First-principles data

With transition-state theory on HSE06-D3(BJ)//r2SCAN+rVV10, we obtain for the reaction N-H* + MoCl5 → N-MoCl4* + HCl at a full inhibitor layer of acetic acid (bound by AcOH + NH2* → C2H3O2* + NH3; 4.3 per nm²), less one molecule per cell, on non-crystalline Si₃N₄ with 4.3 surface NH₂ and 4.3 surface NH per square nanometer (1.16 nm² supercell, gas pressure 10 Pa) (remark: not checked against measurements; a higher saddle may lie on the way; from a constrained structure, not a true saddle; its edge-sharing tetrahedra may be unusually reactive; one patch of a glass that a learned potential made; the slab has a lower form; with estimated vibrations) an Arrhenius activation energy for reaction from the adsorbed state (400 °C) of 0.23 eV, a common logarithm of the forward reaction rate coefficient (per second, from the adsorbed state) at 400 °C of 11.5 and a log10 of the probability of reaction per gas-surface collision at 400 °C of 0.0.
With transition-state theory on optB88-vdW//r2SCAN+rVV10, we obtain for the reaction O-H* + Mo(PhEt)2 → O-Mo(PhEt)(PhEt·H)* (Mo(PhEt)2 = bis(ethylbenzene)molybdenum) on methylated amorphous SiO₂ with 2.8 Si-CH₃/nm² and 1.4 OH/nm² (model of SiOCH) (1.45 nm² supercell, gas pressure 10 Pa) (remark: r2SCAN+rVV10 missed its lab check on sticking probabilities; a lower path may exist; one patch of a glass that a learned potential made; the saddle may be that of another motion; the slab may have a lower form) an Arrhenius activation energy for reaction from the adsorbed state (250 °C) of 1.32 eV, a common logarithm of the forward reaction rate coefficient (per second, from the adsorbed state) at 250 °C of 0.2, a log10(k_rev/s⁻¹) at 250 °C of 3.4 and a log10 of the forward rate per site in s⁻¹ at 250 °C, ignoring the reverse reaction of -4.6.